Calculated properties

Within LAK, Tl4MnPbF12 [R-3m] (at 6 GPa) is found to have a mean electron effective mass of 3.25 m_e. LaBaNaBr<sub>6</sub> [P3] (+0.5% biaxial strain in the (0001) plane) was studied in HSE06 (remark: doubtful: the differences between the cells may be largely numerical noise or rounding), where its mean electron effective mass equals 1.29 m_e. Within GAM, chalcopyrite-type zinc germanium phosphide (remark: doubtful) is found to have a mean electron effective mass of 0.27 m_e. Within GGA-PBEsol, ordered Ba<sub>2</sub>Sn<sub>0.75</sub>Ge<sub>0.25</sub>P<sub>2</sub> [P1] (-2.4% biaxial strain in the (001) plane, other dimensions held) is found to have a mean electron effective mass of 0.42 m_e.